Crystal & Case & Theory & Remark & Result \\
\hline
borophosphosilicate glass with a 3:2:14 molar ratio of boron to phosphorus to silicon (model composition Si$_{28}$B$_{6}$P$_{4}$O$_{75}$) & reaction Si-O + CH3OH → Si-OCH3 + H-O of one molecule with one Si-O bond, at one 1.63 Å bond picked for a low transition state, with the attacked Si bonded to 4 O, and the leaving O to 1 P and 1 Si at an angle of 151° to the bond, in the product & r2SCAN+rVV10 & the glass is a bond-switching model & q$_{Bader}$(attacked Si) 3.26 e; net Bader charge on the departing O -1.47 e; Bader charge of the molecule-derived O -1.39 e; partial charge (Bader) on the transferred H 0.70 e \\
amorphous Y2Si2O7 & reaction Si-O + NH3 → Si-NH2 + H-O of one molecule with one Si-O bond, at one 1.67 Å bond picked as typical, with the attacked Si bonded to 4 O, and the leaving O to 2 Si at an angle of 123° to the bond, before the molecule comes & r2SCAN+rVV10 & a learned potential made the glass & q$_{Bader}$(attacked Si) 3.22 e; net Bader charge on the departing O -1.66 e \\
hydrogenated amorphous silicon (a-Si:H) containing 10% hydrogen (H$_{12}$Si$_{108}$ supercell) & reaction Si-Si + HCl → Si-Cl + H-Si of one molecule with one Si-Si bond, at one 2.33 Å bond picked for a low transition state, with the attacked Si bonded to 4 Si, and the leaving Si to 4 Si at angles of 89°, 111° and 134° to the bond, with the molecule beside it, before it reacts & r2SCAN+rVV10 & a learned potential made the glass & q$_{Bader}$(attacked Si) 0.01 e; net Bader charge on the departing Si 0.05 e; Bader charge of the molecule-derived Cl -0.34 e; partial charge (Bader) on the transferred H 0.28 e \\